RuPtGeSi (P21), (100) surface, 9.6 Å film by DFT (PBEsol) => calculated band gap 0.00 eV